DFT results

| crystal | symmetry | system | method | remark | result |
|---|---|---|---|---|---|
| Cu₃O₈Rh₄ | R3̄m | u: 1.0, j: 0.1, double counting: following, bands: r2scan, kelvin: 600 | r2SCAN+DMFT at 600 K with U = 1 eV and J = 0.1 eV, paramagnetic, with an assumed rate for phonons | with mostly assumed scattering | paramagnetic-state electrical resistivity at 600 K from dynamical mean-field theory 752 μΩ-cm; DMFT thermopower in the paramagnetic state at 600 K 87 uV/K |
| CuMg₃O₄ | I4/mmm | - | r2SCAN+U+rVV10 | - | volume per atom 9.3 Å³ per atom |
| S₂SbTl | C2/c | - | r2SCAN meta-GGA | - | ΔH_f -0.40 eV per atom |
| Rb2Si4O9 | P63/m | (11-20) surface | r2SCAN meta-GGA | may be polar | γ_surf 1.46 J m⁻² |
| C₂Ta₂Zr | Immm | - | r2SCAN meta-GGA | - | D_calc 11.36 g/cm^3; energy relative to competing phases 50 meV atom⁻¹; atomisation energy per atom 8.14 eV per atom; electronic DOS g(E_F) 0.29 per eV per atom |
| Y2Hg9Ge4F24 | P-1 | - | r2SCAN+D4 | - | shear modulus G 6 GPa; modulus of elasticity in tension 16 GPa |
| BaLu₂O₅Zn | Pnma | - | r2SCAN meta-GGA | - | shear modulus G 73 GPa; modulus of elasticity in tension 188 GPa |
| Na3BeF5 | I4/mcm | (112) surface | r2SCAN meta-GGA | perhaps lowered by a distortion | γ_surf 0.50 J m⁻² |
| S₅Sb₂ | P2₁ | - | r2SCAN+rVV10 | - | shear modulus G 6 GPa; modulus of elasticity in tension 15 GPa |
| Mo2AlGe3 | C2 | - | r2SCAN meta-GGA | - | D_calc 8.07 g/cm^3; energy relative to competing phases 44 meV atom⁻¹; atomisation energy per atom 4.58 eV per atom; electronic DOS g(E_F) 0.52 per eV per atom |
| Al₇GeSc₃Zn | Cmcm | - | r2SCAN meta-GGA | - | intrinsic resistivity at 300 K 22.4 μΩ-cm |
| LiGa6Si | Cmc21 | (010) surface | r2SCAN+rVV10 | - | γ_surf 0.87 J m⁻² |
| Cu4CdSn | F-43m | - | r2SCAN, for its lowest face | - | specific surface energy 1.15 J m⁻²; work function 4.47 eV |
| Mg4CdS5 | I-4m2 | - | Boltzmann equation in r2SCAN | - | proportion of κ_L due to wave-like phonon tunnelling at 300 K (Boltzmann equation, r2SCAN) 1.13 %; max-to-min anisotropy ratio of the phonon thermal conductivity at 300 K from r²SCAN BTE calculations 2.53; smallest principal value of the lattice thermal conductivity tensor at 300 K calculated with the r²SCAN functional 6.00 W m-1 K-1; r2SCAN Boltzmann-equation mean phonon linewidth relative to frequency at 300 K 0.91 %; average lattice thermal conductivity at 300 K from the Boltzmann transport equation with r2SCAN 12.03 W m-1 K-1 |
| Ba₄HfLu₄O₁₂ | P3̄ | - | r2SCAN meta-GGA | - | ΔH_f -3.54 eV per atom |
| ZnCoRhO4 | Imma | - | HSE06 hybrid DFT | - | computed band gap E_g 2.55 eV |